DFT results

Crystal	Space group	Theory	Result
C12H8O2	P21/c	r²SCAN+rVV10	hole mass along the b-axis 3.0 m_e; valence-band hole effective mass at an angle of 18° to c 3.6 m_e; hole eff. mass (18° from bc-plane normal) 23 m_e
Rb2Y2SeS3	P3m1	r²SCAN+rVV10	hole effective mass mh* in the (001) plane 0.65 m_e
In2NpBr6	P21/c	r²SCAN+rVV10	valence-band hole effective mass at an angle of 4° to the reciprocal axis c* 0.82 m_e; effective hole mass along a direction 4° from the a axis 2.1 m_e; hole mass along the b-axis 4.3 m_e
KLuTe2	R-3m	r²SCAN+rVV10	hole effective mass mh* in the (001) plane 0.35 m_e; hole mass parallel to the c-axis 2.4 m_e